{"compound": "Al3InB2N6", "space_group": "P1", "method": "PBE+D3(BJ)", "remark": "doubtful: it includes the strain energy of another functional's geometry", "enthalpy of mixing ΔH_mix from the Cm end members AlInN2 and AlBN2 [meV per atom]": 53.20}